Computed values

monoclinic HfO2, Y at the Hf position adjacent to a Cu interstitial, charge +1, spin 1/2, about C1 symmetry, nucleus: O with 1 Cu at 1.91 Å, 2 Hf at 2.10 to 2.18 Å and 1 Y at 2.26 Å, 1.91 Å from the atom with the most spin
functional: r²SCAN on HSE06 geometries
quadrupolar coupling constant χ of oxygen-17: -4.06 MHz
Voronoi atomic spin population ρ: 0.105 electrons